Calculated properties

Ti3S4SeTe [P3m1], 2 GPa
functional: HSE06+D3(BJ)
DOS within ~0.2 eV of EF: 0.214 states/eV per atom

ZrMn6GaSi5 [P-6m2]
functional: HISS
net spin moment: 1.11 μB per atom

LaMn2Si2N [Cmmm], uniaxial [100] strain of -0.5%
functional: DFT (PBEsol)
first-shell N bond distance (max.): 1.971 angstrom
⟨ε⊥⟩: 0.097 %

Nb2W7 [P-3m1]
functional: r2SCAN meta-GGA
calculated electronic band gap: 0.00 eV

Ge6SSeTe4 [P-3m1]
functional: WC
remark: doubtful: the gap is so narrow that the bands may be inverted
mh* (harmonic average over directions): 0.028 m_0

BaTiAs2O8 [P-3], +4.5% (0001) biaxial strain
functional: r2SCAN meta-GGA
ΔE vs. the undeformed cell: 10.86 meV atom⁻¹
mean biaxial stress (tension positive): 2.785 GPa

Pb4STe3 [P4/mmm], +1% uniaxial strain along [001]
functional: HSE06 hybrid DFT
⟨ε⊥⟩: -0.054 %

Sn4AtI7 [Cm]
functional: r2SCAN+rVV10
electron effective mass: 0.31 m_0

Ba3SrRh2O9 [P-3m1], at 6 GPa
functional: r2SCAN meta-GGA
DOS within ~0.4 eV of EF: 0.303 states/eV per atom
spin polarization ratio near the Fermi energy: -90.12 %
highest spin moment of any atom: 1.116 μ_B

NiCo2CuSn4 [C2/m]
functional: r2SCAN meta-GGA
formation enthalpy: 0.02 eV/atom

Zr3S3Se2Te [P3m1]
functional: r2SCAN+rVV10
DOS within ~0.2 eV of EF: 0.186 states/eV per atom

Gd2CrO6 [I-42m]
functional: CHGNet 0.3.0 (machine-learned potential)
average volume per atom: 14.4 Å³/atom

Sr2SH2 [P-3m1]
functional: WC
calculated minimum direct energy gap: 2.921 eV

NiAgPd2In2 [P3m1], +1% (11-20) biaxial strain
functional: PET-MAD-S 1.6 (machine-learned potential)
ΔE vs. the undeformed cell: 1.814 meV atom⁻¹
mean biaxial stress (tension positive): 1.756 GPa

Al3P2As [P3m1]
functional: GFN1-xTB (tight binding)
lowest zone-center optical phonon frequency (negative if imaginary): 60.50 cm⁻¹

Fe7InN2 [P4/mmm]
functional: DFT-LDA
net spin moment: 1.18 μB per atom

Hg6TeS3Se2, sheet, +1.6% biaxial strain in its plane
functional: HSE06@PBE
remark: doubtful
electron affinity χ: 4.78 eV

BaYNaSe3 [Cmcm], on the lattice of BaYAgSe3
functional: evGW0@r2SCAN
calculated electronic band gap: 2.86 eV

SiGe [P-4m2]
functional: GFN1-xTB (tight binding)
average volume per atom: 23.1 Å³/atom

MgHgGe2P4 [I-4]
functional: HSE06 hybrid DFT
unit-cell edge length a: 5.728 angstrom
c lattice constant: 10.77 angstrom
density: 4.643 g/cm3
mean nearest-neighbor separation: 2.383 angstrom
minimum first-shell distance around P: 2.330 angstrom
first-shell P bond distance (max.): 2.561 angstrom

Al2BiO5 [C2/c]
functional: r2SCAN meta-GGA
average volume per atom: 11.0 Å³/atom

SmBi2O4Cl [P4/mmm]
functional: DFT (PBEsol)
DOS within ~0.2 eV of EF: 0.744 states/eV per atom
spin polarization ratio near the Fermi energy: 99.47 %
highest spin moment of any atom: 4.965 μ_B

filled beta-cristobalite-type CsTaN2 [Fd-3m]
functional: DFT-LDA
remark: doubtful
mh* (harmonic average over directions): 0.473 m_0

BSe [Fmm2]
functional: DFT-LDA
average volume per atom: 15.8 Å³/atom

FeAu [R-3m]
functional: DFT-LDA
net spin moment: 1.44 μB per atom

YTaN2O [Ima2]
functional: RPA@r2SCAN
remark: doubtful: it includes the strain energy of another functional's geometry
formation enthalpy: -2.07 eV/atom

CdSnAs2 [Ama2], -0.75% biaxial strain in the (001) plane
functional: PET-MAD-S 1.6 (machine-learned potential)
ΔE vs. the undeformed cell: 0.597 meV atom⁻¹
mean biaxial stress (tension positive): -0.445 GPa

Cd4ZnSe3STe [C2], C2 chemical order, 40% hetero-pairs
functional: r2SCAN meta-GGA
formation enthalpy: -0.72 eV/atom

NiAl3 [Pmmm], -0.8% (001) biaxial strain
functional: PET-OMAD-S (machine-learned potential)
ΔE vs. the undeformed cell: 0.916 meV atom⁻¹
mean biaxial stress (tension positive): -1.324 GPa

Ag2SiS3 [P21/c], biaxially strained by +3% in the (001) plane, cell otherwise fixed
functional: r2SCAN meta-GGA
calculated minimum direct energy gap: 1.902 eV

Sr2AsCl [R-3m]
functional: DFT (PBEsol)
elastic constant C13: 19.26 GPa
elastic constant C33: 39.22 GPa
elastic constant C44: 18.89 GPa
Poisson's ratio from the Hill-averaged bulk and shear moduli: 0.247
longitudinal sound velocity vl (polycrystalline): 3.775 km/s
aggregate shear-wave velocity VS: 2.188 km/s

Ni4Sn [R-3m], constrained to the Cu4Sn lattice
functional: HSE06 hybrid DFT
remark: doubtful: the cell isn't fully relaxed
calculated electronic band gap: 0.00 eV